Computed values

A neutral vacancy on the Sc sublattice (site 1 of 2) in Pd₁₂NbSc₃ in P4/mmm (32 atoms per supercell, pure elements as reference) was studied in PBEsol, where its formation enthalpy equals 5.39 eV.

A neutral vacancy on the O sublattice in NbSc₃O in Pm3̄m (40 atoms per supercell, pure elements as reference) was studied in HSE06 (remark: doubtful: it includes the strain energy of another functional's geometry), where its formation enthalpy equals 5.79 eV.